DFT results

Within optB88-vdW, Zn2Cd4S5Se (space group P1) (remark: doubtful: it includes the strain energy of another functional's geometry) is found to have a mixing energy relative to Zn₆S₅Se and Cd₆S₅Se in the C222 structure of 6.247 meV atom⁻¹.